DFT results

formula	symmetry	case	theory	remark	result
GeSe (amorphous)	-	reaction Ge-Ge + H2 → Ge-H + H-Ge of one molecule with one Ge-Ge bond, at one 2.52 Å bond picked as typical, with the attacked Ge bonded to 4 Ge, and the leaving Ge to 2 Se and 2 Ge at angles of 85°, 114° and 120° to the bond, in the product	r²SCAN+rVV10	a learned potential made the glass; other bonds change too	r(Ge_attacked···Ge_leaving) 3.76 Å; d(Ge–H) between the attacked atom and the attacking atom from the molecule 1.54 Å; H···H distance (attacking atom of the molecule to transferred atom) 2.04 Å; distance between the leaving Ge and the transferred H 1.55 Å
Al1 Os1	Pm-3m	vacancy-mediated Sb diffusion, Os sublattice, paired with V_Os, rich limits at the elemental references or the onset of spontaneous vacancy formation, other compounds not considered	PBEsol on r²SCAN geometries	the same calculation in r2SCAN missed its lab check; an upper bound; diffusion in real samples may be far faster	activation energy of diffusion with equilibrium vacancies, Os-rich 4.34 eV; activation energy of diffusion with equilibrium vacancies, Al-rich 3.63 eV
m-HfO2(-111) bearing 2.3 nm⁻² terminal and 2.3 nm⁻² bridging OH, then with Br substituted for OH at 0.8 nm⁻²	-	recoil ejection of Hf from the surface, kick along the outward normal to the Hf atom, which has 6 Hf-O and 1 Hf-Br bonds to the surface and lies 2.12 Å below the highest atom, 1.31 nm² cell at 0 K, one trajectory after a recoil of 22.12 eV, the departing fragment being the kicked atoms with any ligands that hung on them, less any that have broken away	r²SCAN molecular dynamics	-	E⊥ of the departing fragment at 11.8 fs 19.93 eV; E⊥ of the departing fragment at 22.3 fs 16.63 eV; E⊥ of the departing fragment at 34.3 fs 12.97 eV; E⊥ of the departing fragment at 49.3 fs 8.93 eV; E⊥ of the departing fragment at 67.3 fs 4.98 eV; E⊥ of the departing fragment at 94.3 fs 1.93 eV
amorphous In-Zn-O with In:Zn = 1:2	-	O atom (bonded to 4 Zn; 3.42 Å from the defect) at an O vacancy (charge +2; the missing O was bonded to 2 In and 2 Zn; nearest metals In at 2.2 Å, Zn at 2.2 Å, In at 2.3 Å, Zn at 2.8 Å and Zn at 3.4 Å)	HSE06 on r²SCAN geometries	such values missed their lab check; a learned potential made the glass	NQCC C_Q for ¹⁷O -3.43 MHz
gaseous SnH3(hmds)	-	name: (bis(trimethylsilyl)amido)trihydridotin	ωB97M-V without VV10//ωB97X-D3(BJ)	not checked against measurements	mean static electronic polarizability ⟨α⟩ 24.9 Å^3
wurtzite zinc(II) oxide	-	N–Cu complex (N_O–Cu_Zn), energetically preferred configuration in each charge state	DD-r²SCAN	not checked against measurements	algebraically smallest eigenvalue of Pij, the elastic dipole tensor, in the +2 charge state with EF at the valence-band edge (positive if the crystal expands) 9.9 eV; middle of the three eigenvalues of the elastic dipole P, charge state q = +2, Fermi level pinned at the VBM, P > 0 for expansion 19.2 eV; highest principal component of the elastic dipole tensor, P_max (charge state +2, Fermi level at the valence band maximum, positive for expansion of the host) 21.5 eV
O3* dissociation to O2* + O* on CH2CHCH2/Rh(211) with 2.8 CH2CHCH2 species/nm²	-	periodic surface cell of 1.07 square nanometres	harmonic transition-state theory on rev-vdW-DF2	this method missed its lab check on clean surfaces' barriers; an adsorbed state may be short-lived; it may split as it lands; the layer rearranges into a higher form than its reference, and a lower one may exist; no saddle, as the path falls straight to the products	log10(kf/s⁻¹) at 200 °C 13.0; log10(kf/s⁻¹) at 300 °C 13.1; log10(kf/s⁻¹) at 400 °C 13.1
Zn-Hf co-doped wurtzite AlN with 8.33% Zn and 8.33% Hf on the cation sites	-	(0001) film, -3% biaxial strain, Al40Zn4Hf4N48 SQS cell, homogeneous polarization switching via the h-BN-like structure	DFT-r2SCAN	not checked against measurements	ferroelectric switching barrier 587.9 meV per formula unit; energy offset of the reversed-polarization state from the starting state, without dopant migration 5.4 meV per formula unit; half of the polarisation reversal 2P_s along the c-axis 141.6 μC/cm2
alpha-quartz SiO2	P3221	C on O's site next to interstitial Li, net spin 2 μB at charge +1 and 1 μB at charge 0, in a metastable form at charge +1	HISS	the pair isn't bound at some charges; such barriers missed their lab check, and real ones can be far lower	classical hole trapping barrier from configuration-coordinate potential energy curves, defect charge 0 before capture 0.18 eV; non-radiative hole-capture barrier by Marcus theory, starting from charge state 0 0.13 eV
B-niobia	-	Nb-site Pb	r²SCAN with HSE06 band edges	spin-orbit coupling matters here, and is left out; the host's gap is unsure; this method missed its lab check	(3-/-) CTL above the VBM 3.19 eV; (3-/-) CTL below the CBM 0.87 eV
quartz-type germanium oxide	-	Ge-site Y, charge +2, spin 3/2, about C1 symmetry, nucleus: O with 2 Ge at 1.75 to 1.76 Å, 5.41 Å from the atom with the most spin	DFT-HSE06	a lower, rearranged state exists; a state with opposed spins is lower; the ground state is unsure	¹⁷O HFC principal value Aii (lowest in magnitude) -3.29 MHz; ¹⁷O A-tensor eigenvalue of intermediate magnitude -3.36 MHz; largest-magnitude principal value of the ¹⁷O hyperfine tensor -7.75 MHz; core correction A1c to the ¹⁷O Fermi-contact hyperfine coupling 1.05 MHz
the gas-phase dissociative electron attachment e⁻ + MgCpCl → MgCl⁻ + Cp	-	-	B2GP-PLYP-D3(BJ)//ωB97X-D3(BJ)	not checked against measurements	thermochemical reaction threshold ΔE(0 K) 2.12 eV
aluminium arsenide	F-43m	primary Al recoil, PKA bonded to 4 As, 144-atom supercell, T = 0 K, recoil about 3° off [100] and 53° from the direction to a bonded neighbor, impact parameter 1.8 Å with the As atom 4.3 Å ahead, single trajectory at a PKA energy of 24.8 eV	PBEsol on r²SCAN geometries	not checked against measurements	stored energy of the relaxed damage 5.53 eV
Zn2SnO4 (P4122) doped with 1.5×10^21 cm^-3 Ga on Zn sites (6.25% substitution)	-	ordered neutral dopants, site CN = 6 (O neighbors), undoped-host lattice (r2SCAN), site sym. 2, w/o SOC	HSE06 on r²SCAN geometries	this method missed its lab check; another form is close in energy, and other methods may prefer it	calculated band gap change of the undoped host at the same electron concentration in a jellium background -0.165 eV; increase in the optical gap ΔEg,opt (undoped host, equal electron density in jellium) 1.274 eV; electron optical effective mass (undoped host, same electron concentration, jellium background) 0.440 m0; bare plasma frequency ωp of the dopant-free host with equally many electrons in jellium 2.20 eV
amorphous multicomponent oxide with In, Ga and Zn cations in a mole ratio of 1:4:1	-	O atom (neighbours Ga at 1.82 Å (which has 4 O), Zn at 2.00 Å (4 O), In at 2.12 Å (6 O)), defect-free, melt-quenched sample 6, broadened by 1 eV, energy scale aligned to the experimental peak of ZnO	LAK with a full core hole on r²SCAN geometries	not checked against measurements; a learned potential made the glass	oxygen K-edge photoabsorption cross section at peak 1 of 3 0.87 Mb; absolute height of the 2nd of 3 peaks in the oxygen K-edge absorption spectrum 0.85 Mb; photoabsorption cross-section σ at the 3rd of 3 O K-edge peaks 0.43 Mb
bare α-Al2O3(1-102) slab	-	ordered monolayer of C6H6O (R-OH → RO* + H*, R = phenyl, H* on a surface anion), areal density 4.11 nm⁻², 2-molecule supercell	optB88-vdW on rev-vdW-DF2 geometries	not checked against measurements	average reaction energy per adsorbate (uncoated surface and gas as reference, negative = favourable) -2.31 eV
amorphous In-Zn-O with In:Zn = 1:1	-	O atom (bonded to 2 In and 2 Zn; to 2 In and 1 Zn without the defect; 2.71 Å from the defect) at interstitial H (charge -1; as H on metal; nearest metals In at 1.9 Å, Zn at 2.0 Å, In at 2.2 Å, In at 3.0 Å and In at 3.4 Å)	LAK on r²SCAN geometries	such values missed their lab check; a learned potential made the glass; usually not the lowest form at this charge; includes a lasting rearrangement of the glass	NQCC C_Q for ¹⁷O -2.80 MHz
MoO2(acac)2 adsorbed on Mo(321) precovered with 9.0 NH per nm²	-	1.67 nm² cell, acac: acetylacetonate	rev-vdW-DF2	this method missed its lab check on clean surfaces; the layer rearranges into a higher form than its reference, and a lower one may exist; the search may have missed a lower arrangement of the layer	adsorption energy E_ads (negative = bound) -3.80 eV
amorphous multicomponent oxide with In, Ga and Zn cations in a mole ratio of 2:1:3	-	Ga atom (bonded to 4 O at 1.81 to 1.86 Å), quenched, defect-free, sample ID 5	DFT-r2SCAN	such values missed their lab check; a learned potential made the glass	C_Q(⁷¹Ga) 18.5 MHz; quadrupolar asymmetry 0.38
rock-salt magnesia	-	H–Na complex (H_i–Na_Mg), defect charge -1, electron spin 1/2, point symmetry close to C_3v	r²SCAN on HSE06 geometries	this charge is never the stable one	total net spin on hydrogen atoms 0.52 electrons; total net spin on magnesium atoms 0.02 electrons; total net spin on sodium atoms 0.00 electrons; total net spin on oxygen atoms 0.45 electrons
wurtzite-type ZnO with cadmium substituted on 8.33% of the cation sites	-	(0001) film, εxx = εyy = +1%, single SQS cell (Zn44Cd4O48), lowest unconstrained switching pathway found, 48 f.u. switched	DFT-r2SCAN	not checked against measurements	ferroelectric switching barrier 55.1 meV per formula unit
Al(CH3)2 adsorbed on Al/Rh-terminated RhAl(110) precovered with 9.9 Al per nm²	-	1.01 nm² cell	rev-vdW-DF2	-	q_Bader(ads) 0.33 e; ΔWF on adsorption -0.11 eV; highest harmonic wavenumber of the adsorbate 2991 cm⁻¹
N(CH3)3* on Al/Cu-terminated θ-CuAl2(101)	-	periodic surface cell of 1.41 square nanometres	RPBE//rev-vdW-DF2	not checked against measurements	adsorption energy per adsorbate averaged over the adlayer, 0.7 per square nanometre, negative if bound -0.23 eV; adsorption energy per adsorbate averaged over the adlayer, 1.4 per square nanometre, negative if bound -0.09 eV; adsorption energy per adsorbate averaged over the adlayer, 2.1 per square nanometre, negative if bound 0.03 eV; adsorption energy per adsorbate averaged over the adlayer, 2.8 per square nanometre, negative if bound 0.12 eV
SiO2 on the polar faces of 4H-SiC	-	O vacancy with added F (charge -1; 0.8 Å into the amorphous SiO2 from the interface at the Si face (0001) of 4H-SiC; nearest its centre are F at 1.0 Å, Si at 1.6 Å and Si at 1.9 Å) in a stack	PBEsol on HSE06 geometries	atoms' shifts narrowly missed their lab check; one small model of the interface; the passivant doesn't stay bonded at the defect	defect-induced initial-state ΔEB(C 1s) for one atom at a distance of 3.3 Å from the defect center -0.75 eV; defect-induced initial-state ΔEB(Si 2p) for one atom at a distance of 3.4 Å from the defect center -0.40 eV; defect-induced initial-state ΔEB(O 1s) for one atom at a distance of 3.4 Å from the defect center -0.51 eV; defect-induced initial-state ΔEB(C 1s) for one atom at a distance of 3.4 Å from the defect center -0.44 eV; defect-induced initial-state ΔEB(Si 2p) for one atom at a distance of 3.8 Å from the defect center -0.82 eV; defect-induced initial-state ΔEB(O 1s) for one atom at a distance of 4.1 Å from the defect center -0.36 eV
amorphous In-Ga-Zn oxide (In:Ga:Zn = 4:1:1)	-	O atom (neighbours In at 2.10 Å (which has 6 O), In at 2.22 Å (6 O), In at 2.24 Å (6 O), In at 2.30 Å (5 O); 2.74 Å from the defect) at an O vacancy holding one H (charge -1; as H on metal; the missing O was bonded to 4 In; nearest metals In at 1.9 Å, In at 1.9 Å, In at 2.2 Å, In at 2.7 Å and In at 3.9 Å)	HSE06 on r²SCAN geometries	such values missed their lab check; a learned potential made the glass; it may ionize in a larger cell; metals trap two of the electrons, and in HSE06 such forms are almost never as stable as charge +1	NQCC C_Q for ¹⁷O -3.09 MHz; quadrupolar asymmetry 0.48
iridium dioxide	P42/mnm	C in an interstitial position, C on the O site with the host atom pushed off it, p(CH4) = p(H2) = 1 bar, assuming no compound formation	PBEsol on rescaled r²SCAN geometries	not checked against measurements	log10 of the equilibrium concentration of dissolved C in atoms per host atom at 100 °C -58.9; log10 of the equilibrium concentration of dissolved C in atoms per host atom at 400 °C -30.4; log10 of the equilibrium concentration of dissolved C in atoms per host atom at 800 °C -16.9
Al1 N2 Ti1	I41/amd	P bound to the Al vacancy	DFT-r2SCAN	not checked against measurements; the small cell strains the interstitial, raising its energy; the lone vacancy reconstructs, with one Ti atom moved from its own site to a site of Al	log10 of the vacancy concentration per host atom required to trap 50% of the P at 100 °C -49.4; log10 of the vacancy concentration per host atom required to trap 50% of the P at 400 °C -27.6; log10 of the vacancy concentration per host atom required to trap 50% of the P at 800 °C -17.4
a-InGaZnO4 (6.9 OH/nm²)	-	band of the rock of CH3 bonded to C (mixed with the C-C stretch of CH3 bonded to C; the highest in wavenumber of 3 such; one mode per cell) at the reacting site before the step O-H* + O-SiH2(NHtBu)* → (O)2SiH2* + tBuNH2 (earlier: SiH2(NHtBu)2 binds at O-H and loses NHtBu as tBuNH2), slab model with a cell area of 1.2 nm²	DFT-PBEsol	not checked against measurements; one small patch, and a learned potential made the glass; rough, from few k-points	integrated IR absorption intensity per cell, summed over both in-plane polarisations 25 km/mol
one adsorbed Nb atom on an Ag(100) substrate	-	-	transition-state theory on PBEsol with r²SCAN+rVV10's prefactor	the same calculation in r2SCAN+rVV10 missed its lab check on barriers	hopping rate per path in the easiest direction at 25 °C 1.4 s⁻¹; hopping rate per path in the easiest direction at 100 °C 410 s⁻¹; hopping rate per path in the easiest direction at 250 °C 270000 s⁻¹; hopping rate per path in the easiest direction at 400 °C 9.9e+06 s⁻¹
amorphous Ga-Zn-O with Ga:Zn = 1:1	-	O atom (neighbours Ga at 1.82 Å (which has 4 O), Ga at 1.90 Å (3 O), Zn at 1.96 Å (4 O); 3.5 Å from the defect) at an O vacancy (charge 0; the missing O was bonded to 3 Ga; nearest metals Ga at 1.5 Å, Ga at 1.9 Å, Ga at 2.1 Å, Zn at 3.2 Å and Zn at 3.6 Å)	LAK with a full core hole on r²SCAN geometries	such values missed their lab check; a learned potential made the glass; includes a lasting rearrangement of the glass	chemical shift of the O K absorption edge onset vs. the same atom with the defect absent -0.41 eV; change in oxygen K-edge X-ray absorption centroid energy from that of the same atom without the defect 0.00 eV
amorphous multicomponent oxide with In, Ga and Zn cations in a mole ratio of 1:3:2	-	Ga atom (bonded to 4 O; 3.66 Å from the defect) at an O vacancy (charge 0; the missing O was bonded to 3 Ga; nearest metals Ga at 1.6 Å, Ga at 2.5 Å, Zn at 2.6 Å, Ga at 2.6 Å and Ga at 3.3 Å)	DFT-r2SCAN	not checked against measurements; a learned potential made the glass; with the core hole its sign may differ	initial-state Ga 1s binding energy relative to the average for gallium in the defect-free film -0.11 eV; initial-state ΔBE(Ga 1s) vs. the same atom without the defect -0.38 eV
Ir(111) (clean)	-	band of the Ir-Si stretch of Si bonded to three C and Ir (mixed with the skeletal bend at Si bonded to three C and Ir; one mode per cell) at the reacting site before the step SiMe3* → SiMe2* + Me* (earlier: SiMe3(NMe2) dissociates at its bond to NMe2), slab model with a cell area of 1.0 nm²	rev-vdW-DF2	such values missed their lab check in r2SCAN+rVV10	ω_harm 301 cm⁻¹